DFT results

NH3-assisted hydrolysis of the Si–O bond in Si(CH3)2(OH)-OSiH3 (a low-k organosilicate cluster model) in aqueous solution, 3 added explicit waters, c(etchant) = 1 mol/L, along the associative path; LC-ωPBE-D3(BJ)/SMD//B3LYP-D4 (remark: this method missed its lab check; the change with temperature is unreliable); decadic logarithm of the Eyring–Polanyi rate per bond in s⁻¹ at 80 °C with etchant at 1 mol dm⁻³: -1.4
the aqueous cleavage of the Si-Si bond of SiF3-SiH2SiH3 (a cluster model of silicon) by water, 3 further explicit waters, in pure water, associative path; PBE0-D3(BJ)/SMD//B3LYP-D4 (remark: this method missed its lab check; the change with temperature is unreliable); log10 of the Eyring rate constant per bond (s⁻¹) in pure water at 80 °C: -0.8; log10 of the Eyring rate constant per bond (s⁻¹) in pure water at 160 °C: 0.2
the aqueous cleavage of the Si-N bond of Si(OH)3-NHSi(OH)3 (a cluster model of silicon nitride) by H2F3⁻, 3 further explicit waters, etchant at 1 mol/L, associative path; LC-ωPBE-D3(BJ)/SMD//B3LYP-D4 (remark: this method missed its lab check; the change with temperature is unreliable; ωB97M-V's Si-N barriers are far below those from measured etch rates); decadic logarithm of the Eyring–Polanyi rate per bond in s⁻¹ at 80 °C with etchant at 1 mol dm⁻³: 4.4
Al–N bond cleavage in AlF2(H2O)-NHAl(OH)2(H2O) (a cluster model of AlN) by F⁻ in aqueous solution, 3 additional explicit water molecules, 1 M etchant, pathway in which the metal first binds the incoming group; ωB97M-V/C-PCM//B3LYP-D4 (remark: this method missed its lab check; the change with temperature is unreliable; the metal has fewer neighbors than in many solids, so may react far more easily than its film; the metal may hold too few waters; ωB97M-V's barriers on metals are below measured ones; forms with a further bridge, which can be much lower, were left out); decadic logarithm of the Eyring–Polanyi rate per bond in s⁻¹ at 80 °C with etchant at 1 mol dm⁻³: 5.9
reaction in which H2SO5 in water oxidizes the germanium–silicon bond of the SiGe model cluster GeH3-SiH3, one-step oxidation by 1 molar preassociated etchant with 3 added explicit waters; PBE0-D3(BJ)/SMD//B3LYP-D4 (remark: this method missed its lab check; the change with temperature is unreliable; ωB97M-V's barriers for Ge and SiGe are far above those from measured etch rates); log10(k_Eyring/s⁻¹) per bond at 80 °C with 1 mol/L pre-associated etchant: -5.5; log10(k_Eyring/s⁻¹) per bond at 130 °C with 1 mol/L pre-associated etchant: -4.3
aqueous oxidation of the Ge-Ge bond of Ge(OH)2-Ge on an edge of a ten-atom cage cut from germanium and capped with H, as on a (100) face (a cluster model of germanium) by peracetic acid, stepwise oxidation mechanism, 3 additional explicit waters, etchant concentration 1 mol/L; ωB97M-V/C-PCM//B3LYP-D4 (remark: this method missed its lab check; the change with temperature is unreliable; B3LYP-D4 and ωB97M-V disagree, so the saddle may be misplaced; probably too high, as this functional overestimates saddles with a long O-O bond; ωB97M-V's barriers for Ge and SiGe are far above those from measured etch rates); decadic logarithm of the Eyring–Polanyi rate per bond in s⁻¹ at 80 °C with etchant at 1 mol dm⁻³: -5.7
aqueous cleavage of the Ge-Si bond of Ge(OH)2-Si on an edge of a ten-atom cage cut from silicon and capped with H, as on a (100) face, with Si elsewhere (a cluster model of SiGe) by water, microsolvated by 3 additional waters, in pure water, direct adduct-free channel; PBE0-D3(BJ)/SMD//B3LYP-D4 (remark: this method missed its lab check; the change with temperature is unreliable; rough, as its top isn't a saddle; ωB97M-V's barriers for Ge and SiGe are far above those from measured etch rates); log10 of the Eyring rate constant per bond (s⁻¹) in pure water at 80 °C: -7.6; log10 of the Eyring rate constant per bond (s⁻¹) in pure water at 160 °C: -5.7
oxidation reaction between H2O2(aq) and the silicon-carbon bond of Si(OH)2F-CH3 (cluster representation of a low-permittivity organosilicate), stepwise oxidation mechanism, 3 additional explicit waters, etchant concentration 1 mol/L; ωB97M-V/C-PCM//B3LYP-D4 (remark: this method missed its lab check; the change with temperature is unreliable; probably too high, as this functional overestimates saddles with a long O-O bond); decadic logarithm of the Eyring–Polanyi rate per bond in s⁻¹ at 80 °C with etchant at 1 mol dm⁻³: -12.0
the aqueous cleavage of the Al-O bond of Al(OH)F(H2O)-OAl(OH)2(H2O) (a cluster model of Al2O3) by HF with H3O⁺, 3 further explicit waters, etchant at 1 mol/L, its parts already together, a path on which the metal first binds the new group; ωB97M-V/C-PCM//B3LYP-D4 (remark: this method missed its lab check; the change with temperature is unreliable; the metal has fewer neighbors than in many solids, so may react far more easily than its film; the metal may hold too few waters; ωB97M-V's barriers on metals are below measured ones; forms with a further bridge, which can be much lower, were left out); log10(k_Eyring/s⁻¹) per bond at 80 °C with 1 mol/L pre-associated etchant: 7.3
the aqueous cleavage of the Y-O bond of YCl2(H2O)-OY(OH)2(H2O) (a cluster model of Y2O3) by HF2⁻, 3 further explicit waters, etchant at 1 mol/L, a path on which the metal first binds the new group; ωB97M-V/C-PCM//B3LYP-D4 (remark: this method missed its lab check; the change with temperature is unreliable; the metal has fewer neighbors than in many solids, so may react far more easily than its film; the metal may hold too few waters; ωB97M-V's barriers on metals are below measured ones; forms with a further bridge, which can be much lower, were left out); decadic logarithm of the Eyring–Polanyi rate per bond in s⁻¹ at 80 °C with etchant at 1 mol dm⁻³: 3.5
Si–H oxidation in SiH2(SiH3)–H (Si cluster model) by CH3CO3H(aq), concerted oxidation with 3 additional explicit waters, etchant concentration 1 mol L⁻¹; ωB97M-V/C-PCM//B3LYP-D4 (remark: this method missed its lab check; the change with temperature is unreliable); decadic logarithm of the Eyring–Polanyi rate per bond in s⁻¹ at 80 °C with etchant at 1 mol dm⁻³: -11.1
aqueous oxidation of the Si-H bond of SiH-H on an edge of a ten-atom cage cut from silicon and capped with H, as on a (100) face (a cluster model of silicon) by H2SO5, one-step oxidation by 1 molar preassociated etchant with 3 added explicit waters; r2SCAN-D4/SMD//B3LYP-D4 (remark: this method missed its lab check; the change with temperature is unreliable; B3LYP-D4 and ωB97M-V disagree, so the saddle may be misplaced); log10(k_Eyring/s⁻¹) per bond at 80 °C with 1 mol/L pre-associated etchant: 0.1; log10(k_Eyring/s⁻¹) per bond at 130 °C with 1 mol/L pre-associated etchant: 0.6
the aqueous cleavage of the Si-C bond of Si(OH)3-CH3 (a cluster model of a low-k organosilicate) by F⁻, no further explicit waters, etchant at 1 mol/L, associative path; PBE0-D3(BJ)/SMD//B3LYP-D4 (remark: this method missed its lab check; the change with temperature is unreliable; B3LYP-D4 and ωB97M-V disagree, so the saddle may be misplaced; with so few waters the barrier may be far off); decadic logarithm of the Eyring–Polanyi rate per bond in s⁻¹ at 80 °C with etchant at 1 mol dm⁻³: -4.5
the aqueous cleavage of the Ge-Se bond of GeH2(OH)-SeGeH3 (a cluster model of GeSe) by H3PO4, 3 further explicit waters, etchant at 1 mol/L, direct path with no adduct; r2SCAN-D4/SMD//B3LYP-D4 (remark: this method missed its lab check; the change with temperature is unreliable; rough, as its top isn't a saddle); decadic logarithm of the Eyring–Polanyi rate per bond in s⁻¹ at 80 °C with etchant at 1 mol dm⁻³: 0.3; decadic logarithm of the Eyring–Polanyi rate per bond in s⁻¹ at 160 °C with etchant at 1 mol dm⁻³: 0.7
aqueous SiF3-NHCH3 + HF reaction (Si–N cleavage, SiCN cluster model), 3 added explicit waters, c(etchant) = 1 mol/L, along the associative path; r2SCAN-D4/SMD//B3LYP-D4 (remark: this method missed its lab check; the change with temperature is unreliable; ωB97M-V's Si-N barriers are far below those from measured etch rates); decadic logarithm of the Eyring–Polanyi rate per bond in s⁻¹ at 80 °C with etchant at 1 mol dm⁻³: 2.1
aqueous cleavage of the Sn-O bond of Sn(OH)3-OGa(OH)2(H2O) (a cluster model of an oxide of In, Ga, Zn or Sn, such as IGZO or ITO) by water, hydrolyzed in pure water, 3 more waters included explicitly; LC-ωPBE-D3(BJ)/SMD//B3LYP-D4 (remark: this method missed its lab check; the change with temperature is unreliable; the metal has fewer neighbors than in many solids, so may react far more easily than its film; the metal may hold too few waters; ωB97M-V's barriers on metals are below measured ones; forms with a further bridge, which can be much lower, were left out); log10 of the Eyring rate constant per bond (s⁻¹) in pure water at 80 °C: 5.3; log10 of the Eyring rate constant per bond (s⁻¹) in pure water at 160 °C: 6.6
wet-etch step in which aqueous OH⁻ breaks the In-As bond of the InAs cluster model In(OH)2(H2O)-AsH2, hydrolysis reaction, 4 additional explicit waters, etchant concentration 1 mol/L; ωB97M-V/C-PCM//B3LYP-D4 (remark: this method missed its lab check; the change with temperature is unreliable; the metal has fewer neighbors than in many solids, so may react far more easily than its film; the metal may hold too few waters; ωB97M-V's barriers on metals are below measured ones); decadic logarithm of the Eyring–Polanyi rate per bond in s⁻¹ at 80 °C with etchant at 1 mol dm⁻³: -3.3
Si–N bond cleavage in the silicon nitride cluster model Si(OH)3-NHSi(OH)3 by HF with H3PO4 in aqueous solution, associative mechanism, 3 additional explicit waters, preformed etchant complex at 1 mol/L; LC-ωPBE-D3(BJ)/SMD//B3LYP-D4 (remark: this method missed its lab check; the change with temperature is unreliable; rough, as its top isn't a saddle; ωB97M-V's Si-N barriers are far below those from measured etch rates); log10(k_Eyring/s⁻¹) per bond at 80 °C with 1 mol/L pre-associated etchant: 6.7; log10(k_Eyring/s⁻¹) per bond at 160 °C with 1 mol/L pre-associated etchant: 5.6
splitting of Si(CH3)(OH)2–OSiH3 (a cluster mimicking low-k organosilica) at the Si–O bond by H3PO4 under aqueous conditions, 4 added explicit waters, c(etchant) = 1 mol/L, along the associative path; LC-ωPBE-D3(BJ)/SMD//B3LYP-D4 (remark: this method missed its lab check; the change with temperature is unreliable); decadic logarithm of the Eyring–Polanyi rate per bond in s⁻¹ at 80 °C with etchant at 1 mol dm⁻³: 0.0; decadic logarithm of the Eyring–Polanyi rate per bond in s⁻¹ at 160 °C with etchant at 1 mol dm⁻³: 0.3
wet-etch step in which aqueous F⁻ breaks the Si-C bond of the SiC or SiCO model cluster SiF3-CH2Si(OH)3, 3 added explicit waters, c(etchant) = 1 mol/L, along the associative path; LC-ωPBE-D3(BJ)/SMD//B3LYP-D4 (remark: this method missed its lab check; the change with temperature is unreliable); decadic logarithm of the Eyring–Polanyi rate per bond in s⁻¹ at 80 °C with etchant at 1 mol dm⁻³: -4.8
Si-O bond cleavage in the Si(OH)3-OCH3 cluster model of deposited SiO2 by H3PO4 in aqueous solution, 3 added explicit waters, c(etchant) = 1 mol/L, along the associative path; LC-ωPBE-D3(BJ)/SMD//B3LYP-D4 (remark: this method missed its lab check; the change with temperature is unreliable); decadic logarithm of the Eyring–Polanyi rate per bond in s⁻¹ at 80 °C with etchant at 1 mol dm⁻³: 1.7; decadic logarithm of the Eyring–Polanyi rate per bond in s⁻¹ at 160 °C with etchant at 1 mol dm⁻³: 1.7
cleavage of the Si(OH)2-O Si-O bond in ring Si(OH)2O(SiH2O)4 (SiO2 cluster model) by water with the help of NH3, in water, 3 added explicit waters, c(etchant) = 1 mol/L, along the associative path; ωB97M-V/C-PCM//B3LYP-D4 (remark: this method missed its lab check; the change with temperature is unreliable); decadic logarithm of the Eyring–Polanyi rate per bond in s⁻¹ at 80 °C with etchant at 1 mol dm⁻³: 2.2
F⁻-induced Si–Si bond scission in the silicon model cluster Si(OH)3–SiH2SiH3 in water, 3 added explicit waters, c(etchant) = 1 mol/L, along the associative path; r2SCAN-D4/SMD//B3LYP-D4 (remark: this method missed its lab check; the change with temperature is unreliable); decadic logarithm of the Eyring–Polanyi rate per bond in s⁻¹ at 80 °C with etchant at 1 mol dm⁻³: 5.7
Si(CH3)(OH)2–OSiH3 + H3O⁺(aq) (Si–O acid hydrolysis, low-k OSG cluster model), 1 additional explicit water molecule(s), etchant 1 mol/L, associative pathway; ωB97M-V/C-PCM//B3LYP-D4 (remark: this method missed its lab check; the change with temperature is unreliable; with so few waters the barrier may be far off); decadic logarithm of the Eyring–Polanyi rate per bond in s⁻¹ at 80 °C with etchant at 1 mol dm⁻³: 1.7; decadic logarithm of the Eyring–Polanyi rate per bond in s⁻¹ at 160 °C with etchant at 1 mol dm⁻³: 2.4